[r²SCAN+SOC] RhCu5 [#155], (10-10) surface, t_film = 5.1 Å: work function Φ = 4.47 eV
[r²SCAN] W2Ta5Mo [#123]: reflectance R at λ = 589 nm = 47.97 %, k (589 nm) = 2.662, refractive index at 193 nm = 1.475, k (193 nm) = 3.566
[r²SCAN] BeCdSSe [#156], neutral interstitial S, supercell of 36 atoms: largest atomic shift in the host crystal = 1.658 Å
[GGA-PBEsol] KCaBr3 [#148], (0001) surface, t_film = 14.3 Å: ionisation energy = 7.48 eV
[HSE] Be2Y2SiO7 [#113], (100) surface, t_film = 10.9 Å: CBM depth below vacuum = 1.25 eV
[HSE] Fe2Co [#187], (11-20) surface, t_film = 3.6 Å (remark: doubtful: the cells may differ in a second way, such as a distortion that only some of them made, so their differences needn't come from the stated change): work function Φ = 3.54 eV
[GGA-PBEsol] Co3CuAl4 [#123], substitutional Cd on the Al site (13-fold site), 1 in every 16 substituted: ΔE_sub = 1.57 eV
[r²SCAN+SOC] Y2Sc2CdIn11 [#8], near configuration (remark: doubtful: the reference from which the result counts may be unsound): pair interaction energy (negative = attractive) = -0.099 eV
[HSE] Cu3AsS4 [I-42m], Fe substituting for Cu (site 1 of 2), 1 in 12 (remark: doubtful: it includes the strain energy of another functional's geometry): ΔE_sub = 0.06 eV
[r²SCAN+SOC] Ni3ZnC [Pm-3m], Ga substituting for Zn, 1 in 8: near-Fermi-level density of states (DOS, window half-width ≈ 0.4 eV) = 0.650 states/eV per atom
[r²SCAN] Mn3Sn2 [#166], (10-11) surface, t_film = 4.5 Å (remark: not the ground state): near-Fermi-level density of states (DOS, window half-width ≈ 0.2 eV) = 0.562 states/eV per atom, spin polarization around the Fermi energy = -14.01 %, largest on-site spin moment = 4.188 Bohr magnetons
[HSE] ZrPd5In4 [#123], (110) surface, t_film = 9.4 Å: work function Φ = 4.34 eV